Calculations on a 6-atom Sn cluster on the bare GaAs(110) surface (most stable configuration found, no reaction with the surface) with GGA-PBEsol (remark: the same calculation in r2SCAN+rVV10 missed its lab check; the flat form isn't level) yield a binding energy per atom against isolated adatoms (positive if bound) of 0.45 eV, an energy to detach one atom as an isolated adatom of 0.68 eV, an energy to split into adsorbed clusters of 4 and 2 atoms of 1.06 eV and an energy to split into adsorbed clusters of 3 and 3 atoms of 1.29 eV.

Calculations on Pt_6 supported on β-Si₃N₄ (101̄0) with 4.5 NH₂ per nm² and 4.5 NH per nm² (most stable configuration found, no reaction with the surface) with r2SCAN+rVV10 (remark: this method missed its lab check; an atom lies within the surface; a lower flat form between the capping groups may have been missed; rests on an intact structure that is metastable against reacting with the surface; the flat form isn't level) yield a binding energy per atom against isolated adatoms (positive if bound) of 1.61 eV.

Calculations on Mg_4 on bare Si(100)-p(2×2) with tilted (buckled) dimers (most stable configuration found, no reaction with the surface) with rev-vdW-DF2 (remark: the same calculation in r2SCAN+rVV10 missed its lab check; may include a change of the surface itself) yield a binding energy per atom against isolated adatoms (positive if bound) of 0.04 eV and an energy to detach one atom as an isolated adatom of 0.43 eV.

With GGA-PBEsol, we obtain for Fe_2 on OH-covered monoclinic HfO₂(1̄11) (terminal OH: 2.3 nm⁻², bridging OH: 2.3 nm⁻²) (most stable configuration found, no reaction with the surface) (remark: the same calculation in r2SCAN+rVV10 missed its lab check; may include a change of the surface itself; a cluster changed between flat and heaped in this method) a binding energy per atom against isolated adatoms (positive if bound) of 0.86 eV, an energy to detach one atom as an isolated adatom of 1.71 eV, an energy per atom relative to the bulk metal of 2.66 eV and a binding energy per atom against free atoms (positive if bound) of 3.00 eV.

Calculations on a 4-atom In cluster on the bare TaC(100) surface (most stable configuration found, no reaction with the surface) with r2SCAN+rVV10 (remark: this method missed its lab check) yield a binding energy per atom against isolated adatoms (positive if bound) of 0.37 eV, an energy to detach one atom as an isolated adatom of 0.61 eV, a binding energy per atom against free atoms (positive if bound) of 2.84 eV and an energy to split into adsorbed clusters of 2 and 2 atoms of 0.41 eV.

With RPBE, we obtain for Zn_n (n = 6) on O-precovered Mo(110) (½ ML O in threefold hollows, 2×1 periodicity) (most stable configuration found, no reaction with the surface) (remark: the same calculation in r2SCAN+rVV10 missed its lab check; a larger cell may hold a lower, longer shape; the flat form isn't level) a binding energy per atom against isolated adatoms (positive if bound) of 0.15 eV, an energy to detach one atom as an isolated adatom of 0.14 eV, an energy per atom relative to the bulk metal of 0.24 eV, a binding energy per atom against free atoms (positive if bound) of 0.50 eV and an energy to split into adsorbed clusters of 3 and 3 atoms of -0.12 eV.

Calculations on a 3-atom Cu cluster on TiN(111), with a full layer of F in the places of the next N (lowest form found, unreacted with the surface) with GGA-PBEsol (remark: the same calculation in r2SCAN+rVV10 missed its lab check; the intact adatom is only metastable; a cluster changed between flat and heaped in this method; an idealized termination) yield a binding energy per atom against isolated adatoms (positive if bound) of 1.46 eV and an energy to detach one atom as an isolated adatom of 1.95 eV.

With r2SCAN+rVV10, we obtain for a 6-atom Fe cluster on α-cristobalite SiO2(101) with 4.9 F per nm² (lowest form found, unreacted with the surface) (remark: this method missed its lab check) a binding energy per atom against isolated adatoms (positive if bound) of 2.41 eV, an energy per atom relative to the bulk metal of 2.29 eV and a binding energy per atom against free atoms (positive if bound) of 2.60 eV.

Calculations on a 6-atom Mn cluster on bare WC(0001), ending in W (lowest form found, unreacted with the surface) with RPBE (remark: the same calculation in r2SCAN+rVV10 missed its lab check; a larger cell may hold a lower, longer shape) yield a binding energy per atom against isolated adatoms (positive if bound) of 0.40 eV, an energy to detach one atom as an isolated adatom of 0.57 eV, a binding energy per atom against free atoms (positive if bound) of 2.97 eV, an energy to split into adsorbed clusters of 4 and 2 atoms of 1.03 eV and an energy to split into adsorbed clusters of 3 and 3 atoms of 0.51 eV.

Calculations on a 6-atom Pd cluster on bare cubic TaN(100), distorted (lowest form found, unreacted with the surface) with r2SCAN+rVV10 (remark: this method missed its lab check; rests on an intact structure that is metastable against reacting with the surface; the slab's magnetism may be an artefact; a cluster changed between flat and heaped in this method; a soft, vacancy-free slab, unlike the real crystal) yield a binding energy per atom against isolated adatoms (positive if bound) of 0.67 eV, an energy to detach one atom as an isolated adatom of 0.90 eV, a binding energy per atom against free atoms (positive if bound) of 4.01 eV, an energy to split into adsorbed clusters of 4 and 2 atoms of 1.68 eV and an energy to split into adsorbed clusters of 3 and 3 atoms of 1.62 eV.

With r2SCAN+rVV10, we obtain for a 3-atom Mg cluster on the bare TiC(100) surface (most stable configuration found, no reaction with the surface) (remark: this method missed its lab check) a binding energy per atom against isolated adatoms (positive if bound) of 0.39 eV, an energy to detach one atom as an isolated adatom of 0.64 eV, an energy per atom relative to the bulk metal of 0.26 eV and a binding energy per atom against free atoms (positive if bound) of 1.55 eV.